* HfVO4 in P21/c, #14: DFT (PBEsol) average volume per atom 11.0 A^3/atom
* Ce3ZrO8 in P4/mmm: SevenNet-l3i5 (machine-learned potential) (remark: without LO-TO splitting) highest phonon wavenumber at q = 0 (without LO–TO splitting) 592 cm^-1
* GaAlN2 in R3m, #160, +3% biaxial strain in the (0001) plane, other dimensions held: DFT (PBE) minimum optical phonon frequency ω_min at the Γ point (imaginary modes negative) 180.4 cm^-1
* HfPtS4 in P2/m, +1.6% biaxial strain in the (001) plane: GLLB-SC (remark: doubtful: the k-points may have missed a band edge, or a crossing of bands) average electron effective mass 0.46 m_e
* Sc3AlN4 in Cmmm, #65, +2% uniaxial strain along [001], other dimensions held: DFT (LDA) (remark: without LO-TO splitting) highest phonon wavenumber at q = 0 (without LO–TO splitting) 692 cm^-1
* 4H-Au in P63/mmc, #194, +1.5% uniaxial strain along [0001]: TPSS (remark: doubtful: the k-mesh, or the interpolation on it, may be too coarse) average DOS within approximately ±0.2 eV of the Fermi level 0.289 states/eV per atom
* LiMnPO4 in Pnma, #62, +1.2% biaxial strain in the (001) plane: DFT (PBE) net spin moment 0.71 μB/atom
* CsSbP2O8 in P-3, #147, -0.8% uniaxial strain along [0001]: optB88-vdW average electron effective mass 1.13 m_e
* LaBi2O4Cl in P4/mmm, #123, +2.25% shear strain between [110] and [001]: DFT (PBEsol) average electron effective mass 0.27 m_e
* WZrTe4, sheet: DFT (LDA) (remark: doubtful: it includes the strain energy of another functional's geometry) heat of formation -0.27 eV per atom
* CaGaSiH in P3m1, #156: PBE+D3 (remark: without LO-TO splitting) highest phonon wavenumber at q = 0 (without LO–TO splitting) 1157 cm^-1
* Al4NPAs2 in R3m, #160: MACE-MPA-0 (machine-learned potential) single-crystal elastic constant C44 30.92 GPa